Formula  System  Functional  Remark  Result
amorphous InZnO_x (In/Zn = 2/1)  In atom (bonded to 6 O; 3.94 Å from the defect) at an O vacancy (charge +2; the missing O was bonded to 4 In; nearest metals In at 2.0 Å, In at 2.1 Å, In at 2.3 Å, In at 2.6 Å and In at 3.4 Å)  DFT-r2SCAN  such values missed their lab check, which had only other elements; a learned potential made the glass  C_Q (e²qQ/h) of ¹¹⁵In 79 MHz; η (EFG) 0.75
wurtzite GaN  Cr_Ga, charge state +1, 2 unpaired electrons, free-carrier scattering neglected, defect concentration 1 × 10²⁰ cm⁻³, directionally averaged  HSE06 (partly with r²SCAN force constants) + T-matrix and Boltzmann transport  the same calculation in r2SCAN missed its lab check on dopants that give free carriers; leaves out scattering by the defect's spin or reorientation; the change in the bonds probably reaches beyond the atoms calculated; from a small supercell, whose images affect the defect strongly  κL (300 K, defect mass perturbation only) 214 W/(m·K)
amorphous InGaZnO4 with a low mass density of 4.75 g cm⁻³  O atom (neighbours Ga at 1.93 Å (which has 5 O), In at 2.09 Å (5 O), In at 2.11 Å (6 O), In at 2.16 Å (6 O); 3.86 Å from the defect) at interstitial H (charge -1; as H on metal; nearest metals In at 1.9 Å, Zn at 1.9 Å, In at 2.3 Å, Ga at 3.1 Å and In at 3.3 Å)  DFT-r2SCAN  such values missed their lab check; a learned potential made the glass; usually not the lowest form at this charge; includes a lasting rearrangement of the glass  nuclear quadrupole coupling constant C_Q of ¹⁷O -1.84 MHz; η (EFG) 0.61
dried amorphous SiO2, with strained, exposed Si and 1.4 free OH per nm²  band of the symmetric Hf-Cl stretch of Cl bonded to Hf (one mode per cell) at the reacting site after the step O-H* + HfCl4 → O-HfCl3* + HCl, 1.5 nm² cell  DFT-PBEsol  not checked against measurements; one small patch, and a learned potential made the glass; the product may have lower forms; rough, from few k-points  in-plane IR intensity per cell (x + y) 53 km/mol